Computed values

## BeGeSb<sub>2</sub> (I-42d)
r²SCAN+rVV10 results
phonon band centre: 225 cm-1
Debye temp. (from avg. phonon frequency): 431 K
maximum phonon gap width Δω<sub>max</sub>: 213 cm-1
ZPVE: 41.8 meV/atom
isochoric specific heat capacity (298 K): 0.270 J g⁻¹ K⁻¹

## Ge2S5 (P-1)
r²SCAN+rVV10 results
Ge-projected mean phonon frequency: 206 cm-1
S-projected mean phonon frequency: 252 cm-1

## Zr9V4S (Cmcm)
r2SCAN results
Zr-projected mean phonon frequency: 131 cm-1
V-projected mean phonon frequency: 170 cm-1
S-projected mean phonon frequency: 248 cm-1

## KAg2IrCl6 (R-3)
r²SCAN+rVV10 results
K-projected mean phonon frequency: 111 cm-1
Ag-projected mean phonon frequency: 68 cm-1
Ir-projected mean phonon frequency: 148 cm-1
Cl-projected mean phonon frequency: 191 cm-1